[ωB97M-V//r2SCAN+rVV10 with a CCSD(T) cluster correction] Ge(100)-(2×1):H, one H per surface dimer atom, reaction Ge-H* + SiCl4 → Ge-SiCl3* + HCl (ligand exchange on a hydrogen-ended surface), surface cell area 1.28 nm² (remark: not checked against measurements): reactant adsorption energy (negative if bound) = -0.43 eV, overall reaction energy, from separated reactants to separated products = 0.18 eV, E(adsorbed products) − E(separated reactants), before desorption = 0.01 eV, product desorption energy = 0.16 eV
[transition-state theory on rev-vdW-DF2//r2SCAN+rVV10] clean (0001) surface of ruthenium, reaction [C6H15O3Si]* + Hf(NMe2)4 → NMe2* + [C6H15O3Si]Hf(NMe2)3* (Hf(NMe2)4 = tetrakis(dimethylamido)hafnium) at a full inhibitor layer of trimethoxy(propyl)silane (bound by Si(nPr)(OMe)3 → SiC6H15O3* + ½ H2; 1.9 per nm²), lateral cell area 1.57 nm², under 10 Pa of gas (remark: not checked against measurements; an unconfirmed saddle; with estimated vibrations): log10 of the rate constant from the adsorbed state in s⁻¹ at 250 °C = -9.9
[harmonic transition-state theory on rev-vdW-DF2] the reaction C6H6* + O* → cyclo[CCHCHCHCHCH]* + OH* on W(110) (remark: this method missed its lab check on barriers): log10 k_fwd (s⁻¹ per site, unit coverages) at 200 °C = -2.0, log10 k_fwd (s⁻¹ per site, unit coverages) at 300 °C = 0.6, log10 k_fwd (s⁻¹ per site, unit coverages) at 400 °C = 2.4, log10 of the backward rate constant in site⁻¹ s⁻¹ at 300 °C and unit coverages = 11.3
[r2SCAN on r2SCAN+rVV10 geometries] bare monoclinic ZrO2(-111), surface Zr atom (bonded to 6 O, and to N of the adsorbate; 1.3 Å below the adsorbate-free surface's top heavy atom) beside intact adsorbed pyridine, coverage 0.75 per nm²: Zr Bader charge (ground state) = 2.64 e, Bader charge on Zr in the core-hole state, including the charge of the hole = 2.68 e
[HSE06 on r2SCAN geometries] a-InGaZnO₄ obtained at a quenching rate of 270 K ps⁻¹, Zn atom (bonded to 4 O at 1.89 to 2.11 Å), quenched sample no. 7, free of defects (remark: such values missed their lab check; a learned potential made the glass; the sign means little, as η is near 1): ⁶⁷Zn NQCC (C_Q) = -27.0 MHz
[LAK on r2SCAN geometries] amorphous indium gallium oxide with an atomic In:Ga ratio of 3:1, In atom (bonded to 5 O at 2.06 to 2.21 Å), quenched sample no. 2, free of defects (remark: such values missed their lab check, which had only other elements; a learned potential made the glass): ¹¹⁵In NMR quadrupolar coupling parameter C_Q = 349 MHz
[rev-vdW-DF2//r2SCAN+rVV10] β-Si₃N₄(0001) with 6.0 OH/nm² and 6.0 NH/nm², reaction O-H* + Ru(chd)(CO)3 → O-Ru(CO)3(chd·H)* (Ru(chd)(CO)3 = tricarbonyl(1,3-cyclohexadiene)ruthenium), 1.50 nm² surface unit cell (remark: not checked against measurements; the slab has a lower form): E(adsorbed products) − E(separated reactants) = 0.10 eV
[HSE06 on r2SCAN geometries] Sb-substituted Si₃Ge (P-4m2, 4.17% of the Si sublattice, dopant concentration 1.5×10²¹ cm⁻³), ordered alloy, periodic array of neutral dopants, site beside 2 Si and 2 Ge, at the undoped r2SCAN lattice, site symmetry mm2, no spin-orbit coupling (remark: this method missed its lab check; another form is close in energy, and other methods may prefer it): calculated E_g(charged) − E_g(neutral) for the undoped host with as many extra electrons in jellium = -0.058 eV